DFT results

monoclinic Co2Fe3Ni7 (space group #6), substitutional Ag on the Ni site (Ag(Ni)) (site 3 of 4), 1 in 14 | hybrid DFT (HSE06) | DOS near EF (about ±0.4 eV) 0.222 states/eV per atom | spin polarization P close to the Fermi level -13.26 % | total magnetic moment per cell 36.19 μB | largest atomic spin magnetic moment 3.402 μB
trigonal Co3Sc2Zr (space group #164), substitutional Ni on the Co site (Ni(Co)) (next to 4 Sc and 4 Zr), 1 in 18 | DFT (r2SCAN) | DOS near EF (about ±0.4 eV) 0.402 states/eV per atom | spin polarization P close to the Fermi level 38.82 % | total magnetic moment per cell 8.99 μB | largest atomic spin magnetic moment 1.247 μB
Ta2Nb2MoP5 (space group P-6m2), neutral Mo interstitial, 30-atom cell | DFT (r2SCAN) | DOS near EF (about ±0.4 eV) 0.393 states/eV per atom
trigonal BaO8P2Y (space group #164), substitutional S on the P site (S(P)), 1 in 6 | hybrid DFT (HSE06) | DOS near EF (about ±0.4 eV) 0.504 states/eV per atom
orthorhombic Si8Ta2TiZr (space group #38), neutral missing Si atom (V(Si)) (next to 4 Si, 2 Ta and 2 Ti), 36-atom cell | hybrid DFT (HSE06) | DOS near EF (about ±0.4 eV) 0.277 states/eV per atom
cubic HfTa4Zr (space group #216), substitutional Na on the Hf site (Na(Hf)), 1 in 4 | DFT (r2SCAN) | DOS near EF (about ±0.4 eV) 1.285 states/eV per atom
trigonal CMoNTa (space group #156), substitutional B on the C site (B(C)) (site 2 of 2), 25% B | TPSS | DOS near EF (about ±0.4 eV) 0.442 states/eV per atom
trigonal C4NbSi2Ti (space group #156), neutral missing Ti atom (V(Ti)), 32-atom cell | DFT (r2SCAN) | DOS near EF (about ±0.4 eV) 0.312 states/eV per atom
tetragonal AuCrPt6 (space group #123) | DFT (r2SCAN) | DOS near EF (about ±0.4 eV) 1.048 states/eV per atom | spin polarization P close to the Fermi level 26.36 % | largest atomic spin magnetic moment 2.933 μB
tetragonal Si10TiW4 (space group #139), substitutional Cr on the W site (Cr(W)) (site 1 of 2), 12.5% Cr | optPBE-vdW | DOS near EF (about ±0.4 eV) 0.218 states/eV per atom
orthorhombic Ca2MgSr2Zn3 (space group #69) | hybrid DFT (HSE06) | DOS near EF (about ±0.4 eV) 0.621 states/eV per atom
Y2ZrInO (space group P4/mmm), neutral Zr vacancy, 30-atom cell | DFT (r2SCAN) | DOS near EF (about ±0.4 eV) 0.634 states/eV per atom